First-principles data

Within r2SCAN, the (10$\bar{1}$0) surface of Ti-Nb-Ru-Al compound TiNbRu$_{4}$Al$_{2}$ (R$\bar{3}$m, #166) (thickness t = 3.7 Å) is found to have a density of states within about 0.2 eV of the Fermi level of 0.809 states/eV per atom.
A sheet of MoSeTe (Pmn21) (1 layer) was studied in r2SCAN+rVV10, where its density of states within about 0.2 eV of the Fermi level equals 0.175 states/eV per atom.
The (100) surface of manganese cobalt boride MnCoB$_{2}$ (Pmn2$_{1}$, #31) (thickness t = 9.1 Å) was studied in PBE, where its density of states within about 0.2 eV of the Fermi level equals 0.518 states/eV per atom, its spin polarisation near the Fermi level equals -46.78 % and its largest spin moment on one atom equals 2.648 μB.
Within PBEsol, the (110) surface of Co2CdSi (P4/mmm) (3.9 Å film) is found to have a density of states within about 0.2 eV of the Fermi level of 1.969 states/eV per atom.
the indium antimonide InSb (Pmmn, #59) was studied in r2SCAN+D3(BJ), where its density of states within about 0.2 eV of the Fermi level equals 0.589 states/eV per atom and its mean Fermi velocity equals 8.108 10⁵ m/s.
Within PBEsol, a slab model of the (001) surface of yttrium arsenide YAs (film thickness ~12 Å) is found to have a density of states within about 0.2 eV of the Fermi level of 0.092 states/eV per atom.
Within LDA, the zirconium titanium nitride ZrTiN (Pmn2$_{1}$, #31) is found to have a density of states within about 0.2 eV of the Fermi level of 0.515 states/eV per atom.
The (11$\bar{2}$0) surface of Pb$_{2}$CGe (R3m, #160) (thickness t = 6.1 Å) was studied in PBE (remark: doubtful: the cells may differ in a second way, such as a distortion that only some of them made, so their differences needn't come from the stated change), where its density of states within about 0.2 eV of the Fermi level equals 0.335 states/eV per atom.
Within PBEsol, the (110) surface of beta-tin Si (I41/amd) (21.9 Å film) is found to have a density of states within about 0.2 eV of the Fermi level of 0.387 states/eV per atom.
Within PBE, the (100) surface of yttrium palladium antimonide YPd$_{2}$Sb$_{2}$ (P4/nmm, #129) (thickness t = 4.5 Å) is found to have a density of states within about 0.2 eV of the Fermi level of 0.369 states/eV per atom.
Within PBEsol, the (110) surface of ruthenium oxide RuO$_{2}$ (I4$_{1}$/amd, #141) (thickness t = 5.4 Å) is found to have a density of states within about 0.2 eV of the Fermi level of 1.085 states/eV per atom.
The (110) surface of TiTaSi4 (F222) (4.1 Å film) was studied in PBEsol, where its density of states within about 0.2 eV of the Fermi level equals 0.587 states/eV per atom.
Within PBEsol+D3(BJ), the (010) surface of ordered In$_{0.5}$Ga$_{0.5}$Sb (Cm, #8) (thickness t = 11.4 Å) is found to have a density of states within about 0.2 eV of the Fermi level of 0.423 states/eV per atom.
W (Im-3m) was studied in PBE, where its density of states within about 0.2 eV of the Fermi level equals 0.445 states/eV per atom and its mean Fermi velocity equals 8.206 10⁵ m/s.
The (001) surface of tantalum niobium silicide Ta$_{2}$NbSi$_{6}$ (C222, #21) (thickness t = 6.6 Å) was studied in r2SCAN, where its density of states within about 0.2 eV of the Fermi level equals 0.742 states/eV per atom.
The (11$\bar{2}$0) surface of Fe-Co-Ni compound FeCoNi (P3m1, #156) (thickness t = 6.2 Å) was studied in rev-vdW-DF2, where its density of states within about 0.2 eV of the Fermi level equals 1.227 states/eV per atom, its spin polarisation near the Fermi level equals -72.02 % and its largest spin moment on one atom equals 2.869 μB.
A (10-10) film of TaNbC2 (about 8 Å thick, with Ge for the outermost C) was studied in PBE, where its density of states within about 0.2 eV of the Fermi level equals 0.795 states/eV per atom.
The (010) surface of IrPtGe2 (Pmn21) (11.0 Å film) was studied in LDA, where its density of states within about 0.2 eV of the Fermi level equals 0.505 states/eV per atom.
Within LDA, the (100) surface of TaSiAs (P4/nmm) (7.0 Å film) is found to have a density of states within about 0.2 eV of the Fermi level of 0.630 states/eV per atom.
Within PBEsol, ordered Sn$_{0.5}$Ge$_{0.5}$ (R$\bar{3}$m, #166) (remark: doubtful) is found to have a density of states within about 0.2 eV of the Fermi level of 0.046 states/eV per atom.
Within PBE, the (010) surface of TaMo (Cmmm) (9.3 Å film) is found to have a density of states within about 0.2 eV of the Fermi level of 0.818 states/eV per atom.
Within LDA, the (100) surface of ZrLiSiAs (P4/nmm) (3.6 Å film) (remark: doubtful) is found to have a density of states within about 0.2 eV of the Fermi level of 0.391 states/eV per atom.
The (10$\bar{1}$1) surface of Ag-Al compound AgAl (R$\bar{3}$m, #166) (thickness t = 7.7 Å) was studied in r2SCAN (remark: doubtful), where its density of states within about 0.2 eV of the Fermi level equals 0.334 states/eV per atom.
Within PBEsol, a slab model of the (111) surface of lanthanum hydride LaH$_{2}$ (thickness ~10 Å, N replacing the outermost H atoms) is found to have a density of states within about 0.2 eV of the Fermi level of 0.350 states/eV per atom.